DFT results

r2SCAN run on SrMn7O12 [Im-3], (100) surface, ending in O (out of 4 O) over SrMn3O4, 4 O and 4 Mn finished: WF = 4.47 eV